Calculated properties

At the TM level, a neutral Te-on-As antisite in CuIn2AsTe2 (I-4m2) (30-atom cell) shows a calculated energy gap between occupied and unoccupied states of 0.000 eV. According to HSE06, a neutral vacancy on the O sublattice (V_O) (site 3 of 6) in MgCd3Zn2O6 (Pm) (24-atom simulation cell) has a calculated largest energy gap near the Fermi level of 1.729 eV and a calculated energy gap between occupied and unoccupied states of 1.729 eV. According to r2SCAN+rVV10, the Nb4VMn5 (110) surface (P4/mmm) (6.3 Å thin film) (remark: doubtful) has a N(E) within ~0.2 eV of EF of 0.699 states/eV per atom, a spin polarisation in the vicinity of the Fermi level of -12.33 % and a largest atomic spin magnetic moment of 3.170 Bohr magnetons. At the PBEsol level, the PtAg3Zn4 (110) surface (P4/mmm) (4.1 Å thin film) shows a surface energy of 1.20 J/m2. According to optB86b-vdW+U, the (11-20) surface of FrCrSe2 (R-3m) (5.8 Å film) (remark: doubtful: it includes the strain energy of another functional's geometry) has a surface energy of 0.50 J/m2. According to r2SCAN+D3(BJ), a sheet of Pt2SSe3 (Pm) (1 layer) has an E_form of -0.35 eV atom⁻¹. At the r2SCAN level, a Sc dopant on a Sn site (Sc_Sn) in 1T-SnS2 (1 in every 9 substituted) shows a calculated largest energy gap near the Fermi level of 1.411 eV and a calculated energy gap between occupied and unoccupied states of 0.000 eV. Experimentally, undoped SnS2 (P-3m1) has a band gap of 2.2 eV (298 K, direct). According to PBEsol, a (10-10)-oriented slab of Zr3O (approximately 8 Å thick) has a lattice parameter along the a axis of 5.592 angstrom, a b lattice parameter of 15.45 angstrom, an average nearest-neighbor distance of 2.187 angstrom and a thickness t measured between outermost atomic centres of 6.315 angstrom.